First-principles data

Formula; Symmetry; Case; Theory; Remark; Result
C₄H₆; C2/m, #12; -; HISS; -; computed band gap Eg 6.62 eV
Cu2B2S2TeSe; C2; -; HSE06; -; E_form -0.24 eV per atom
Mo₃Cr₅; P4/mmm, #123; -; MVS; -; DOS within ~0.2 eV of EF 0.649 states/eV per atom
Fe₂S₃N; Cc, #9; -; BEEF-vdW; -; net magnetic moment μ 0.14 Bohr magnetons per atom
TbFe4Au; F-43m; -; PET-OMat-S (machine-learned potential); -; cell volume per atom 15.1 A^3/atom
CoNiB; Aem2, #39; -; PET-OMat-S (machine-learned potential); -; frequency of the lowest Γ-point optical mode (negative values denote imaginary frequencies) 123.1 cm-1
MnPb₄; Fmmm, #69; +2% (001) biaxial strain, out-of-plane dimension fixed; r2SCAN; "not the ground state; doubtful: the average over energy may be far from the value at the Fermi level itself, and can even change the other way"; DOS within ~0.4 eV of EF 0.601 states/eV per atom
Cr₅Ir; P4/mmm, #123; +1.5% (001) biaxial strain; OFR2; doubtful; "DOS within ~0.2 eV of EF 0.699 states/eV per atom; spin polarisation of the electronic states near the Fermi level 47.62 %; largest local magnetic moment (spin contribution) 1.620 μB"
Sc₅C; R-3m, #166; +4.5% [11-20]/[1-100] shear strain; TM; -; computed band gap Eg 0.00 eV
NOCl; Pnma; at 3 GPa; HSE06+D3; -; computed direct gap Eg,dir 2.822 eV
Cu₅Zn₄Sn; P4/mmm, #123; -; HSE06; -; computed band gap Eg 0.00 eV
CsAuHgTe₂; Cmme, #67; -; PBEsol; doubtful; "orientationally averaged electronic relative permittivity εr,∞ 8.032; static refractive index n(0) averaged over directions 2.834"